Simulation summary

Within DD-PBE0 on HSE06 geometries, a defect pair of substitutional niobium on the hafnium site and substitutional tin on the hafnium site in baddeleyite-type hafnium(IV) oxide (charge -2, spin 1/2, about C1 symmetry, nucleus: Hf with 7 O at 2.06 to 2.26 Å, 3.42 Å from the atom with the most spin) is found to have a Voronoi spin population of the atom of 0.005 electrons.
Within HSE, Si on C's site next to Ti on Si's site in 4H-SiC (P63mc) (4H polytype, charge +3, spin 1/2, on the quasi-cubic site of C and the quasi-cubic site of Si, about Cs symmetry, nucleus: Si with 3 C at 1.78 to 1.88 Å and 1 Ti at 2.25 Å, 2.25 Å from the atom with the most spin) (remark: the ground state is unsure) is found to have a Voronoi spin population of the atom of -0.018 electrons, a N_s↑ − N_s↓ in the atom's PAW sphere of -0.002 electrons and a site-projected net spin of p character (PAW sphere) of -0.011 electrons.
Within r²SCAN on HSE06 geometries, Cr on Zr's site in monoclinic ZrO2 (P21/c) (charge 0, spin 1, about C1 symmetry, nucleus: Zr with 7 O at 2.04 to 2.28 Å, 3.1 Å from the atom with the most spin) is found to have a Voronoi spin population of the atom of 0.006 electrons.
A defect pair of a substitutional gold dopant and an interstitial lithium atom in c-elemental silicon (charge 0, spin 1, about C3v symmetry, nucleus: Si with 3 Si at 2.35 to 2.36 Å, 1 Au at 2.45 Å and 1 Li at 2.70 Å, 2.45 Å from the atom with the most spin, mean of 3 alike) was studied in r²SCAN on HSE06 geometries (remark: the ground state is unsure), where its Voronoi spin population of the atom equals 0.233 electrons.